{"formula": "SiHF2(ads) → SiF2(ads) + H(ads) on Si-terminated NiSi2(111)", "xc": "harmonic transition-state theory on r2SCAN+rVV10//rev-vdW-DF2", "remark": "the same calculation in rev-vdW-DF2 missed its lab check on barriers", "log10 of the rate constant of the forward reaction in s⁻¹ at 200 °C": 3.0, "log10 of the rate constant of the forward reaction in s⁻¹ at 300 °C": 4.6, "log10 of the rate constant of the forward reaction in s⁻¹ at 400 °C": 5.7, "log10(k_rev/s⁻¹) at 300 °C, per site at unit coverages": 6.7}
{"formula": "LiSr2Ge3", "sg": "Pnnm", "case": "r2SCAN cell and atomic positions, with b > a > c", "xc": "LAK", "ρλ along the a axis at constant λ [×10⁻¹⁶ Ω m²]": 80.7, "ρ₀λ product along b (constant mean free path approximation) [×10⁻¹⁶ Ω m²]": 1370, "c-axis ρ₀λ figure of merit in the constant-mean-free-path approximation [×10⁻¹⁶ Ω m²]": 20.6, "resistivity-mean free path product ρλ in the constant-λ approximation (from the orientationally averaged conductivity) [×10⁻¹⁶ Ω m²]": 48.6}
{"formula": "Si substituting for an inner N atom in freestanding single-layer WSi2N4", "xc": "dielectric-dependent range-separated hybrid r2SCAN", "stable defect charge q (EF = midgap) [e]": -1, "most positive stable charge state [e]": 0.00, "stable charge state, min. [e]": -1}
{"formula": "Ti2N", "sg": "P42/mnm", "case": "Co migration by the vacancy mechanism, on Ti's site, paired with a vacancy of Ti", "xc": "PBEsol on r2SCAN geometries", "remark": "not checked against measurements", "binding energy of the solute–vacancy pair (positive values mean binding) [eV]": 0.59}